LDA run on C9H9ClN2O2 (P-1), +1.6% biaxial strain in the (001) plane finished: conduction-band effective mass = 2.69 mₑ
r²SCAN run on Hg3ZnSTe3 (R3m) (remark: doubtful: the gap is so narrow that the bands may be inverted) finished: harmonic average of the effective mass of holes over crystal directions = 0.159 mₑ
PET-OMat-S (machine-learned potential) run on Co1 H6 Li1 Na2 (Fm-3m) finished: lowest ω_opt(Γ) (< 0 if imaginary) = 168.1 cm^-1
r²SCAN run on Ba3Hf2S7 (I4/mmm) finished: conduction-band effective mass = 0.28 mₑ